crystal  symmetry  case  functional  ¹³C Fermi contact term a [MHz]  dipolar ¹³C hyperfine coupling constant T (A∥ = a_iso + 2T) [MHz]  Voronoi spin population of the atom [electrons]  l = 0 projected spin population in the atom's PAW sphere [electrons]  p-projected spin magnetization within the atom's PAW sphere [electrons]
4H-silicon carbide  P63mc  Zn substituting for Si, 4H polytype, charge +1, spin 3/2, on the hexagonal site of Si, about C3v symmetry, nucleus: C with 3 Si at 1.87 Å and 1 Zn at 2.08 Å, with the most spin, mean of 4 alike  HSE06 hybrid DFT  11.6  12.5  0.433  0.013  0.239